First-principles data

When P on In's site next to Si on In's site in zinc-blende InP in F-43m (charge +2, spin 1/2, about Cs symmetry, nucleus: P with 3 P at 2.24 to 2.25 Å, part of the defect, 2.8 Å from the atom with the most spin) is calculated with PBEsol on HSE06 geometries, the net spin on the atom (in its Voronoi cell) is 0.193 electrons.